Simulation summary

According to DFT (r2SCAN), orthorhombic CoLaH4 [Cmcm, no. 63] has a formation enthalpy of -0.55 eV atom⁻¹.

According to DFT (r2SCAN), In2Hf3S6 [C2/m] has a formation enthalpy of -1.42 eV atom⁻¹.